Simulation summary

Task: estimate the r2SCAN result for the Hf3Lu/a-ZrO2 interface (remark: a learned potential made the glass; this method failed a lab check: effective work function on HfO₂).
Answer: effective work function 3.64 eV

Q: What does r2SCAN give for LuW on amorphous HfO2 (remark: a learned potential made the glass; this method failed a lab check: effective work function on HfO₂)?
A: The effective work function is 3.25 eV.

Q: What does r2SCAN give for the Cu3Ru/a-SiO2 interface (remark: a learned potential made the glass)?
A: The effective work function is 4.11 eV, the work function of the parted electrode is 4.30 eV and the unrelaxed work of separation is 0.622 J/m².

Task: estimate the r2SCAN result for the Sc3Hf/a-ZrO2 interface (remark: a learned potential made the glass; this method failed a lab check: effective work function on HfO₂).
Answer: effective work function 3.62 eV

Q: What does r2SCAN give for the AlPd/a-ZrO2 interface (remark: a learned potential made the glass; this method failed a lab check: effective work function on HfO₂)?
A: The effective work function is 3.92 eV.

Q: What does r2SCAN give for Ni3Ru on amorphous SiO2 (remark: a learned potential made the glass)?
A: The effective work function is 4.33 eV, the work function of the parted electrode is 4.47 eV and the unrelaxed work of separation is 0.985 J/m².

Q: What does r2SCAN give for the W/a-HfO2 interface (remark: a learned potential made the glass; this method failed a lab check: effective work function on HfO₂)?
A: The effective work function is 3.90 eV.

Q: What does r2SCAN give for OsRu on amorphous ZrO2 (remark: a learned potential made the glass; this method failed a lab check: effective work function on HfO₂)?
A: The effective work function is 4.51 eV.

Task: estimate the r2SCAN result for the Mn3Co/a-Al2O3 interface (remark: a learned potential made the glass; this method failed a lab check: effective work function on HfO₂).
Answer: effective work function 4.33 eV